Computed values

We ran GGA-PBE on HfTi₅Sb₂ [P-4m2, #115] and found that its theoretical density is 7.43 g cm⁻³, its energy above the convex hull of competing phases is 41 meV per atom, its cohesive energy (E_coh) is 5.11 eV per atom and its N(EF) is 1.76 per eV per atom.